Simulation summary

According to DFT (r2SCAN), the (01-12) BaMg2O8P2 surface [R-3, #148] (O-terminated, with Mg, O and O beneath) has a change in distance of the outermost O atoms from the slab midplane on relaxation of 0.04 Å.
At the DFT (r2SCAN) level, the (01-12) Mo6S8Sb surface [R-3, #148] (S-terminated, with half a plane of S and Mo beneath) shows a change in distance of the outermost S atoms from the slab midplane on relaxation of 0.11 Å.
According to r2SCAN+rVV10, the (010) rubidium pentasulfide surface [P212121, #19] (terminated by half a plane of Rb2S2, with S, S, S, RbS, RbS, S, S, S and Rb2S2 beneath) has a change in distance of the outermost S atoms from the slab midplane on relaxation of -0.12 Å and a change in distance of the outermost Rb atoms from the slab midplane on relaxation of -0.13 Å.
At the DFT (r2SCAN) level, the (010) 2H AlCu3 martensite surface (terminated by half a plane of Cu, with CuAl beneath) shows a change in distance of the outermost Cu atoms from the slab midplane on relaxation of -0.18 Å.
According to DFT (r2SCAN), the (101) cesium tungstate surface [Pnma, #62] (terminated by 2 O, with Cs beneath) has a change in distance of the outermost O atoms from the slab midplane on relaxation of -0.18 Å.
At the DFT (r2SCAN) level, the (10-11) hexagonal close-packed titanium surface (Ti-terminated, with Ti beneath) shows a change in distance of the outermost Ti atoms from the slab midplane on relaxation of -0.09 Å.
At the DFT (r2SCAN) level, the (110) H6OsSr2 surface [Fm-3m, #225] (terminated by 2 H, with Sr2OsH2 beneath) shows a change in distance of the outermost H atoms from the slab midplane on relaxation of -0.14 Å.
At the DFT (r2SCAN) level, the (100) PbYb surface [P4/mmm, #123] (terminated by half a plane of Yb, with Pb beneath) shows a change in distance of the outermost Yb atoms from the slab midplane on relaxation of -0.32 Å.